Simulation summary

Sr4Cu2Al3 [C2/m, monoclinic] was studied in DFT (r2SCAN), where its calculated bandgap equals 0.00 eV.

Within DFT (r2SCAN), Co substituting for Ir in Fe3Ir [R-3m] (1 in 8) is found to have a N(E) within ~0.4 eV of E_F of 0.478 states/eV per atom, a spin polarization near the Fermi level of -27.05 %, a total spin magnetic moment of the cell of 76.2 μB and a largest local spin magnetic moment μ_spin of 2.997 μB.

Within DFT (r2SCAN), Hf4Zr4Ir4Co3Ni [P-43m, cubic] (remark: not the ground state) is found to have a total magnetic moment per atom of 0.35 μB per atom.

The (100) surface of Hf5C4N [C2/m] (9.4 Å film) was studied in BEEF-vdW, where its N(E) within ~0.2 eV of E_F equals 0.455 states/eV per atom.